First-principles data

formula  space group  system  method  remark  result
clean Pt(111) surface  -  surface Pt atom (bonded to H and 9 Pt; level with the adsorbate-free surface's top heavy atom; one of 5 alike) beside reacted AsH3 (split into As (on Pt) and 3 × H (on Pt)), adsorbed at an areal density of 0.94/nm²  r2SCAN on r2SCAN+rVV10 geometries  other products may be lower  ground-state q_Bader(Pt) -0.03 e; Bader charge on Pt in the core-hole state, including the charge of the hole 0.03 e; difference between the highest and lowest initial-state Pt 4f7/2 shifts of like atoms 0.10 eV
NbB₂  P6/mmm, #191  vacancy-mediated platinum diffusion, replacing niobium, with a niobium-site vacancy as its partner  DFT-r2SCAN  -  Bader charge on Pt at the saddle point -0.61 e; magnetic moment of Pt at the transition state 0 μB; saddle-point relaxation volume 5.6 Å^3; nearest platinum-boron distance at the transition state 2.14 angstrom; nearest platinum-niobium distance at the transition state 2.67 angstrom
monoclinic HfO₂(010) sandwiched between Pt(111) electrodes  -  Pt atom (bonded to 1 O at 2.00 Å and 9 Pt at 2.70 to 2.96 Å; bonded to the added O; in the electrode's outer plane) at interstitial O (1.9 Å into the monoclinic HfO2(010) from the electrode's outer plane) in a stack  DFT-r2SCAN  one small model of the interface  q_Bader(Pt) in the ground state 0.23 e
amorphous Al2O3 with 7.2 OH per nm²  -  Pt atom (in a molecule with no bond to the surface; bonded to 8 C) of intact adsorbed Pt(MeCp)Me3, coverage 0.90 per nm²  r2SCAN on r2SCAN+rVV10 geometries  one small patch, and a learned potential made the glass; the surface is metastable, as it has a lower form  ground-state q_Bader(Pt) 0.49 e; Bader charge on Pt in the core-hole state, including the charge of the hole 0.46 e; Bader electron gain ΔN of the adsorbate in response to core ionization (overestimates the transferred charge) 0.06